{"compound": "CuYSrSe2S", "space_group": "Cmcm", "system": "negative charge carriers (e⁻)", "method": "r²SCAN + spin-orbit coupling", "Seebeck coefficient S at T = 900 K and doping concentration 1e+18 cm⁻³ [μV K⁻¹]": -576, "Seebeck coefficient S at T = 900 K and doping concentration 1e+19 cm⁻³ [μV K⁻¹]": -379, "Seebeck coefficient S at T = 900 K and doping concentration 1e+20 cm⁻³ [μV K⁻¹]": -192, "Seebeck coefficient S at T = 900 K and doping concentration 1e+21 cm⁻³ [μV K⁻¹]": -63}
{"compound": "Na(C2H5O2N)(NO3)", "space_group": "Cc", "system": "holes", "method": "HSE06 + spin-orbit coupling", "Seebeck coefficient S at T = 900 K and doping concentration 1e+18 cm⁻³ [μV K⁻¹]": 762, "Seebeck coefficient S at T = 900 K and doping concentration 1e+19 cm⁻³ [μV K⁻¹]": 564, "Seebeck coefficient S at T = 900 K and doping concentration 1e+20 cm⁻³ [μV K⁻¹]": 365, "Seebeck coefficient S at T = 900 K and doping concentration 1e+21 cm⁻³ [μV K⁻¹]": 165}
{"compound": "Ir2SrP2", "space_group": "P3221", "system": "negative charge carriers (e⁻)", "method": "r²SCAN + spin-orbit coupling", "remark": "The undoped crystal's own electrons and holes change the coefficient by 10 μV/K or more up to 10¹⁸ per cm³ at 300 K, up to 10²⁰ at 600 K and up to 10²⁰ at 900 K, and the second set's often at heavier doping and lower temperature too. Those values hang on the gap, and on giving electrons and holes the same relaxation time. r2SCAN usually makes a gap too narrow. HSE06 gives these bands a gap of 0.51 eV", "Seebeck coefficient S at T = 900 K and doping concentration 1e+18 cm⁻³ [μV K⁻¹]": -56, "Seebeck coefficient S at T = 900 K and doping concentration 1e+19 cm⁻³ [μV K⁻¹]": -67, "Seebeck coefficient S at T = 900 K and doping concentration 1e+20 cm⁻³ [μV K⁻¹]": -157, "Seebeck coefficient S at T = 900 K and doping concentration 1e+21 cm⁻³ [μV K⁻¹]": -152}
{"compound": "Ga2Mg2Se2S3", "space_group": "P-3m1", "system": "holes", "method": "r²SCAN + spin-orbit coupling", "Seebeck coefficient S at T = 900 K and doping concentration 1e+18 cm⁻³ [μV K⁻¹]": 751, "Seebeck coefficient S at T = 900 K and doping concentration 1e+19 cm⁻³ [μV K⁻¹]": 552, "Seebeck coefficient S at T = 900 K and doping concentration 1e+20 cm⁻³ [μV K⁻¹]": 354, "Seebeck coefficient S at T = 900 K and doping concentration 1e+21 cm⁻³ [μV K⁻¹]": 162}
{"compound": "Rh2BaSi9", "space_group": "C2/c", "system": "holes", "method": "r²SCAN + spin-orbit coupling", "remark": "The undoped crystal's own electrons and holes change the coefficient by 10 μV/K or more up to 10¹⁹ per cm³ at 300 K, up to 10²⁰ at 600 K and up to 10²⁰ at 900 K, and the second set's often at heavier doping and lower temperature too. Those values hang on the gap, and on giving electrons and holes the same relaxation time. HSE06 gives these bands a gap of 0.33 eV", "Seebeck coefficient S at T = 900 K and doping concentration 1e+18 cm⁻³ [μV K⁻¹]": 64, "Seebeck coefficient S at T = 900 K and doping concentration 1e+19 cm⁻³ [μV K⁻¹]": 74, "Seebeck coefficient S at T = 900 K and doping concentration 1e+20 cm⁻³ [μV K⁻¹]": 153, "Seebeck coefficient S at T = 900 K and doping concentration 1e+21 cm⁻³ [μV K⁻¹]": 129}
{"compound": "Mg2BaLi2Si2", "space_group": "R-3m", "system": "negative charge carriers (e⁻)", "method": "r²SCAN + spin-orbit coupling", "remark": "The undoped crystal's own electrons and holes change the coefficient by 10 μV/K or more up to 10²⁰ per cm³ at 300 K, up to 10²⁰ at 600 K and up to 10²⁰ at 900 K, and the second set's often at heavier doping and lower temperature too. Those values hang on the overlap, and on giving electrons and holes the same relaxation time. r2SCAN can close a real gap. HSE06 gives these bands no gap", "Seebeck coefficient S at T = 900 K and doping concentration 1e+18 cm⁻³ [μV K⁻¹]": -30, "Seebeck coefficient S at T = 900 K and doping concentration 1e+19 cm⁻³ [μV K⁻¹]": -33, "Seebeck coefficient S at T = 900 K and doping concentration 1e+20 cm⁻³ [μV K⁻¹]": -58, "Seebeck coefficient S at T = 900 K and doping concentration 1e+21 cm⁻³ [μV K⁻¹]": -81}
{"compound": "ZnCd2MgSe4", "space_group": "I-4", "system": "holes", "method": "r²SCAN + spin-orbit coupling", "Seebeck coefficient S at T = 900 K and doping concentration 1e+18 cm⁻³ [μV K⁻¹]": 702, "Seebeck coefficient S at T = 900 K and doping concentration 1e+19 cm⁻³ [μV K⁻¹]": 504, "Seebeck coefficient S at T = 900 K and doping concentration 1e+20 cm⁻³ [μV K⁻¹]": 310, "Seebeck coefficient S at T = 900 K and doping concentration 1e+21 cm⁻³ [μV K⁻¹]": 145}
{"compound": "ZrAg2Sr2S5", "space_group": "C2/m", "system": "negative charge carriers (e⁻)", "method": "r²SCAN + spin-orbit coupling", "remark": "The undoped crystal's own electrons and holes change the coefficient by 10 μV/K or more up to 10¹⁸ per cm³ at 600 K and up to 10¹⁹ at 900 K, and the second set's often at heavier doping and lower temperature too. Those values hang on the gap, and on giving electrons and holes the same relaxation time. r2SCAN usually makes a gap too narrow. HSE06 gives these bands a gap of 1.16 eV", "Seebeck coefficient S at T = 900 K and doping concentration 1e+18 cm⁻³ [μV K⁻¹]": -191, "Seebeck coefficient S at T = 900 K and doping concentration 1e+19 cm⁻³ [μV K⁻¹]": -379, "Seebeck coefficient S at T = 900 K and doping concentration 1e+20 cm⁻³ [μV K⁻¹]": -229, "Seebeck coefficient S at T = 900 K and doping concentration 1e+21 cm⁻³ [μV K⁻¹]": -61}
{"compound": "Ag3SiF7", "space_group": "Cm", "system": "negative charge carriers (e⁻)", "method": "r²SCAN + spin-orbit coupling", "Seebeck coefficient S at T = 900 K and doping concentration 1e+18 cm⁻³ [μV K⁻¹]": -574, "Seebeck coefficient S at T = 900 K and doping concentration 1e+19 cm⁻³ [μV K⁻¹]": -377, "Seebeck coefficient S at T = 900 K and doping concentration 1e+20 cm⁻³ [μV K⁻¹]": -189}
{"compound": "NbSb2", "space_group": "C2/m", "system": "negative charge carriers (e⁻)", "method": "HSE06 + spin-orbit coupling", "Seebeck coefficient S at T = 900 K and doping concentration 1e+18 cm⁻³ [μV K⁻¹]": -35, "Seebeck coefficient S at T = 900 K and doping concentration 1e+19 cm⁻³ [μV K⁻¹]": -37, "Seebeck coefficient S at T = 900 K and doping concentration 1e+20 cm⁻³ [μV K⁻¹]": -53, "Seebeck coefficient S at T = 900 K and doping concentration 1e+21 cm⁻³ [μV K⁻¹]": -63}
{"compound": "AuYO2", "space_group": "R-3m", "system": "negative charge carriers (e⁻)", "method": "HSE06 + spin-orbit coupling", "Seebeck coefficient S at T = 900 K and doping concentration 1e+18 cm⁻³ [μV K⁻¹]": -642, "Seebeck coefficient S at T = 900 K and doping concentration 1e+19 cm⁻³ [μV K⁻¹]": -445, "Seebeck coefficient S at T = 900 K and doping concentration 1e+20 cm⁻³ [μV K⁻¹]": -251, "Seebeck coefficient S at T = 900 K and doping concentration 1e+21 cm⁻³ [μV K⁻¹]": -93}
{"compound": "Y2OS2", "space_group": "P21/c", "system": "holes", "method": "r²SCAN + spin-orbit coupling", "Seebeck coefficient S at T = 900 K and doping concentration 1e+18 cm⁻³ [μV K⁻¹]": 735, "Seebeck coefficient S at T = 900 K and doping concentration 1e+19 cm⁻³ [μV K⁻¹]": 537, "Seebeck coefficient S at T = 900 K and doping concentration 1e+20 cm⁻³ [μV K⁻¹]": 342, "Seebeck coefficient S at T = 900 K and doping concentration 1e+21 cm⁻³ [μV K⁻¹]": 166}